Q: What does DFT-HSE06 give for AgCo₂Cu (11-20) (R-3m) (6.5 Å thick film)?
A: The DOS within ~0.2 eV of EF is 0.230 states/eV per atom, the spin polarization near EF is 11.46 % and the highest spin magnetic moment among all atomic sites is 2.094 μB.

Task: estimate the DFT-PBEsol result for the Pt_Al defect in chalcopyrite AgAlS₂ (1-in-10 replacement).
Answer: total spin moment per cell 2.998 μB and highest spin magnetic moment among all atomic sites 0.915 μB

Q: What does r2SCAN+SOC give for the Mg_Ag defect in stannite Ag₂CdGeSe₄ (I-42m) (1-in-8 replacement)?
A: The substitution energy is -1.62 eV.

Q: What does DFT-HSE06 give for Ba₂Cu₆P₃ (10-10) (P-62m) (6.7 Å thick film)?
A: The DOS within ~0.2 eV of EF is 0.163 states/eV per atom.

Task: estimate the DFT-HSE06 result for BaHgKSb (1 1 0) (F-43m) (11.6 Å thick film).
Answer: computed min. direct gap 1.350 eV

Task: estimate the N12 result for Pb₅SSe₄ (0 0 1) (I4/m) (12.1 Å thick film) (remark: doubtful: it includes the strain energy of another functional's geometry).
Answer: surface energy 0.12 J/m2

Q: What does DFT (LDA) give for a neutral Au vacancy (site 4 of 4) in AuAgIn (P3m1) (48-atom cell, from the pure elements) (remark: doubtful: it includes the strain energy of another functional's geometry)?
A: The defect formation enthalpy ΔHf is 0.92 eV.

Q: What does DFT-r2SCAN give for the O_C defect (site 4 of 5) in C₅CrMo₂W₂ (Amm2) (1-in-25 replacement)?
A: The substitution energy is -2.19 eV.

Task: estimate the SOGGA result for the Pb_Al defect in AgAlSSe (I2₁2₁2₁) (1-in-8 replacement).
Answer: computed widest band gap in the vicinity of the Fermi level 0.778 eV and computed energy of the lowest unoccupied state relative to the highest occupied state 0.000 eV

Task: estimate the DFT-r2SCAN result for Cd₃CsLiO₄ (Cm) (remark: without LO-TO splitting).
Answer: highest optical phonon frequency at Γ 513 cm-1

Q: What does DFT-HSE06 give for the Co_V defect in MgO₄V₂ (I4₁/amd) (1-in-8 replacement) (remark: doubtful: it includes the strain energy of another functional's geometry)?
A: The substitution energy is 3.07 eV.

Task: estimate the r2SCAN+D3(BJ) result for a two-dimensional structure of MoReS₄ (Pmmn) (2 ML).
Answer: work function Φ 4.52 eV

Q: What does HSE12s give for FeNi (1 0 1) (I4₁/amd) (12.5 Å thick film) (remark: doubtful)?
A: The work function Φ is 3.92 eV.

Q: What does DFT-PBEsol give for the Biᵢ× defect in Bi₂PtSc₆ (P31m) (27 atoms per supercell, pure elements as reference)?
A: The defect formation enthalpy ΔHf is 1.25 eV.

Q: What does r2SCAN+rVV10 give for a neutral He interstitial in Ta3CrSe8 (P-6m2) (36-atom cell) (remark: not the ground state)?
A: The DOS within ~0.4 eV of EF is 0.410 states/eV per atom, the spin polarization near EF is 15.39 %, the total spin moment per cell is 8.374 μB and the highest spin magnetic moment among all atomic sites is 2.823 μB.

Task: estimate the DFT-HSE06 result for the Co_V defect in beta-O₇V₂Zn₂ (C2/m) (16.7% Co substitution) (remark: doubtful).
Answer: computed widest band gap in the vicinity of the Fermi level 1.153 eV

Task: estimate the HSEsol result for the (11-20) surface of GaB2P2Sb (P3m1) (3.6 Å film).
Answer: IP 5.80 eV

Task: estimate the OFR2 result for GaMg₂ (P31c).
Answer: DOS within ~0.4 eV of EF 0.324 states/eV per atom

Task: estimate the DFT-r2SCAN result for the Ni_V defect in A15 SiV₃ (Pm-3n) (1-in-24 replacement).
Answer: substitution energy -0.31 eV

Task: estimate the DFT-PBEsol result for the (100) surface of Ag3PTe4 (Pmn21) (4.3 Å film).
Answer: IP 4.68 eV

Q: What does vdW-DF2 give for CoNi₅S₈ (I-4m2)?
A: The DOS within ~0.4 eV of EF is 0.593 states/eV per atom.

Q: What does r2SCAN+D3(BJ) give for the As_Sn defect (8-fold site) in Sn₃Sr₅ (Fmmm) (1-in-12 replacement)?
A: The computed energy of the lowest unoccupied state relative to the highest occupied state is 0.000 eV.

Q: What does r2SCAN+D3(BJ)-ATM give for the Pt_Ge× defect (site 1 of 3) in Ge₃Pt₄SiTi₄ (Cm) (cell size N_atoms = 36)?
A: The highest spin magnetic moment among all atomic sites is 0.251 μB.

Task: estimate the DFT-PBEsol result for Ag₂BeI₄ (1 0 1) (I-42m) (11.2 Å thick film).
Answer: E_vac − E_CBM 3.21 eV

Q: What does DFT-HSE06 give for FeLiO₆Ti₂ (R3) (remark: not the ground state)?
A: The elastic modulus C44 is 67.61 GPa, the highest spin magnetic moment among all atomic sites is 4.160 μB, the Poisson's ratio (Voigt–Reuss–Hill average) is 0.287, the vL (polycrystal) is 8.108 km s⁻¹, the isotropic aggregate VS is 4.432 km s⁻¹ and the Debye temperature from elastic constants is 682.9 K.

Q: What does DFT-r2SCAN give for the (11-20) surface of Hf3TiP4 (P3m1) (3.6 Å film)?
A: The work function Φ is 4.65 eV.

Q: What does DFT-r2SCAN give for CaLa₉Y₂ (P4/mmm)?
A: The unit-cell parameter a is 5.285 Å and the lattice parameter c is 15.89 Å.

Q: What does DFT-HSE06 give for the Ag_Mg defect in Cu₂Mg (P6₃/mmc) (1-in-12 replacement)?
A: The substitution energy is 0.38 eV.

Task: estimate the mTASK result for As₂GaInORb₂ (Cm).
Answer: conduction-band effective mass 0.35 mₑ

Q: What does PBEsol+SOC give for the (11-20) surface of GdGa2 (P6/mmm) (6.3 Å film)?
A: The total magnetic moment per atom is 2.40 μB/atom.

Q: What does rVV10 give for SnBiSbTe4 (P2/m)?
A: The lowest optical-branch frequency at the BZ center (negative for an imaginary mode) is 30.20 cm-1.

Q: What does DFT-HSE06 give for CdGeO₄Sn (Pmc2₁)?
A: The computed widest band gap in the vicinity of the Fermi level is 1.126 eV and the computed energy of the lowest unoccupied state relative to the highest occupied state is 1.126 eV.